Calculated properties

GFN1-xTB (tight binding) predicts that ZrSe3 in P21/m (+1.5% shear strain between [010] and [100]) (remark: doubtful: it relaxed to a cell whose proportions differ from the given one's by over 8%) has a calculated direct gap Eg,dir of 0.456 eV. PET-MAD-S 1.6 (machine-learned potential) predicts that hexagonal SiGe in P-6m2, no. 187 (+1.5% biaxial strain parallel to (10-10)) has a minimum optical phonon frequency ω_min at the Γ point (imaginary modes negative) of 66.18 cm⁻¹. LDA predicts that Mg3CdF8 in Cmmm (-1.5% biaxial strain in the (100) plane) has a calculated Eg of 4.64 eV. HSE gives Hg2CdTe3 in I4/mmm a mean atomic volume of 28.1 Å³ per atom.